Simulation summary

Compound & Symmetry & System & Method & Result \\
\hline
C40 VSi2 & P6422 & -1.5% uniaxial strain along [11-20] & LDA & density of states N(E) averaged over approximately E_F ± 0.2 eV 0.586 states/eV per atom \\
Pd3CoSiGe3 & Pm, no. 6 & - & MACE-MPA-0 (machine-learned potential) & volume 15.2 Å3/atom \\